Simulation summary

monoclinic Na3TlPa2Te6 [C2/m] by r²SCAN+rVV10 shifted to the HSE06 gap => calculated optical absorption onset relative to E_g 0.53 eV, direct absorption onset at α = 10 μm⁻¹ 2.73 eV, direct absorption coefficient at 589 nm 2.5 per μm, photovoltaic efficiency limit of a 0.5 μm film from direct optical transitions 18.3 %
Ba2CeHgSe5 [Cmc21] by r²SCAN+rVV10 => number of 5p electrons per barium atom in filled states 6.0, band center ε_5p − E_VBM of occupied Ba states -12.39 eV, number of 5d electrons per cerium atom in filled states 2.2, number of 4f electrons per cerium atom in filled states 1.0, band center ε_4f − E_VBM of occupied Ce states -1.02 eV, number of 5d electrons per mercury atom in filled states 9.9
monoclinic SrGaSn2 [C2/c] by DFT-r2SCAN (remark: elastically unstable) => stiffness coefficient c46 3.5 GPa
Sc3NiAl2C [Fd-3m] by DFT-r2SCAN => volume per atom 15.8 Å³/atom
tetragonal BaIrIn5 [P4/mmm] by DFT-r2SCAN => partial DOS of Ba 5d states at E_F per eV and Ba atom 0.39, partial DOS of Ir 5d states at E_F per eV and Ir atom 0.32, partial DOS of In 5s states at E_F per eV and In atom 0.039, partial DOS of In 5p states at E_F per eV and In atom 0.24
tetragonal CaSc4In5 [P4/mmm] by DFT-r2SCAN (remark: metallic, and in good metals electrons carry most of the heat) => bulk/shear modulus ratio 2.54, longitudinal wave speed c_L 4.09 km s⁻¹, transverse speed of sound 2.08 km s⁻¹, mean sound speed 2.33 km s⁻¹, Θ_D 242 K, amorphous limit of the lattice thermal conductivity 0.56 W m⁻¹ K⁻¹
tetragonal MgTiNi2Sb2 [I-42d] by DFT-r2SCAN => shear modulus μ 72.5 GPa, Young's modulus 180 GPa, Poisson's ratio ν 0.24, D_calc 6.81 g/cm^3, B 116 GPa, universal anisotropy 0.00
rhombohedral CoPtF6 [R-3] by r²SCAN+U => opposite-spin valence band edge below the VBM 0.22 eV, energy of the other spin channel's band edge above the conduction band minimum 0.03 eV
tetragonal Ca4ScSe5 [I4/mmm] by r²SCAN+rVV10 => stiffness coefficient c11 110 GPa, stiffness coefficient c12 49.9 GPa, stiffness coefficient c13 18.5 GPa, stiffness coefficient c33 137 GPa, stiffness coefficient c44 31.3 GPa, stiffness coefficient c66 60.7 GPa
tetragonal Ni4PdPt3 [P4/mmm] by DFT-r2SCAN => magnitude of the Ni spin magnetic moment with spin-orbit coupling 0.93 μ_B, magnitude of the Pd spin magnetic moment with spin-orbit coupling 0.29 μ_B, magnitude of the Pt spin magnetic moment with spin-orbit coupling 0.36 μ_B, total spin magnetization with SOC 4.80 μB per formula unit
monoclinic CsPaCl5 [C2/c] by r²SCAN+rVV10 shifted to the HSE06 gap => direct absorption onset at α = 1 μm⁻¹ 4.53 eV, calculated optical absorption onset relative to E_g 1.23 eV, direct absorption onset at α = 10 μm⁻¹ 6.51 eV, direct absorption coefficient at 589 nm 0.00 per μm, photovoltaic efficiency limit of a 0.5 μm film from direct optical transitions 0.3 %
orthorhombic PaI2Br2 [Pbam] by r²SCAN+rVV10 => electron effective mass 13.00 m_0